Q: What does r²SCAN give for KNbTe2 (P-6m2)?
A: The volume per atom is 28 A^3/atom.

Task: estimate the r²SCAN+SOC result for La3ZnIn2 (P4/mmm) (+0.75% equibiaxial strain in (001)).
Answer: volume per atom 30 A^3/atom

Q: What does r²SCAN give for K2Na2GeO4 (C2/m)?
A: The volume per atom is 14 A^3/atom.

Task: estimate the HSE result for ordered Rb0.5Cs0.5ZnAs (P-3m1).
Answer: volume per atom 30 A^3/atom